First-principles data

r²SCAN gives Al₂InZn₂ in No. 139 a ΔEf of 0.07 eV atom⁻¹.